H2O adsorbed on the Rh(111) surface precovered with 9.9 × 10^14 CO/cm² (simulation cell of 1.01 nm² in the surface plane) was studied in RPBE//rev-vdW-DF2 (remark: the same calculation in rev-vdW-DF2 missed its lab check on clean surfaces), where its adsorbate binding energy (negative = attractive) equals 0.03 eV and its change in adsorption energy relative to the clean surface (positive = weaker binding) equals 0.10 eV.
Within LAK, hexagonal LuPtP [P-6m2, no. 187] (geometry optimized at the r²SCAN level) (remark: the lattice has imaginary phonons at 295 K in one or more functionals) is found to have a Fermi velocity averaged over the Fermi surface of 7.19 ×10⁵ m/s.
Within r2SCAN meta-GGA, the C–H complex (C_{Si}–H_{i}) in low quartz (SiO2) (charge +1, C1 symmetry, local vibrational mode: the 6th highest of 6, mostly of atoms other than the defect's H and C, in a phonon gap) is found to have a fraction of the mode's kinetic energy on one O atom 0.97 Å from the defect H atom of 0.51 and a kinetic energy fraction of the mode localized on a Si atom near the defect of 0.38.
Within one-shot HSE06 on r2SCAN+rVV10 orbitals and geometries, an unsupported 5-cation-layer HfO2 (101) slab cleaved from the tetragonal P42/nmc phase (atomic oxygen chemisorbed as peroxide, 4 per side in each 45 Å² surface cell, axes of the 3.6 × 3.6 × 5.2 Å cell) (remark: not checked against measurements) is found to have a ΔE_bulk of the parent phase relative to the m-phase (P21/c) of 155.5 meV per cation.
an orthorhombic (Pca2_1) Hf0.5Zr0.5O2(001) ferroelectric capacitor with W(110) electrodes at zero bias (8 cation planes thick, ordered alloy, bcc W strained to fit the film, abrupt single-domain model, polarization counted from cubic fluorite, with Nb in place of all the outermost cations and 1/2 O added for each outermost cation at its top interface, at the top electrode) was studied in PBEsol on r2SCAN+rVV10 geometries (remark: the same calculation in r2SCAN+rVV10 missed its lab check; includes any change in the interface's bonding), where its change in electron Schottky barrier height on polarization reversal (P away from minus toward the electrode) equals 0.19 eV.
Within r2SCAN+rVV10, polar orthorhombic (Pca21) HfO2 with Er on 12.5% of the cation sites and compensating vacancies on 3.12% of the O sites (no applied stress, one SQS realization with cell contents Hf28Er4O62) is found to have a crystal density of 10.225 g/cm3 and an effective frequency of the polar phonons of 290 cm-1.
Within r2SCAN meta-GGA, interstitial Cl in a non-crystalline In-Ga-Zn mixed oxide (In:Ga:Zn = 1:3:2 by moles of metal) (charge -1, as a chloride ion, with Cl bonded to Zn at 2.52 Å, Ga at 2.59 Å, Ga at 2.64 Å, In at 2.93 Å) (remark: a learned potential made the glass) is found to have a harmonic wavenumber of the highest localised defect vibration (host immobilised) of 233 cm-1 and a Bader charge q_Bader of that Cl of -0.69 e.
near-interfacial V_O defect with one F atom added, a-HfO2 on a-InGa3Zn2O8 (depth in a-HfO2 = 1.0 Å, relative to interface 1) was studied in r2SCAN meta-GGA (remark: one site in one model; includes a wider rearrangement of the stack; a lower structure may be missing; not checked against measurements), where its passivation reaction energy referenced to F2 molecules, with the Fermi level at mid-gap of amorphous InGa3Zn2O8 (negative = exothermic) equals -3.24 eV and its energy of reaction for passivation from HF with 1/2 H2 given off, Fermi energy at midgap of amorphous InGa3Zn2O8 (negative = exothermic) equals -0.42 eV.